First-principles data

| formula | space group | method | volume [Å³/atom] |
|---|---|---|---|
| monoclinic Ag5Ti2F13 | C2/m, no. 12 | DFT-PBE | 14.5 |